| crystal | system | theory | shortest Pt-C distance (center to ligand) [Å] | longest Pt-C distance (center to ligand) [Å] | Pt-N distance [Å] | C-Pt-C angle [degrees] | smallest C-Pt-N angle [degrees] | largest C-Pt-N angle [degrees] |
|---|---|---|---|---|---|---|---|---|
| gaseous Pt(CO)2(NMe3)⁺ | doublet, cation of: dicarbonyl(trimethylamine)platinum | ωB97X-D3(BJ) | 1.932 | 1.988 | 2.124 | 99 | 98 | 163 |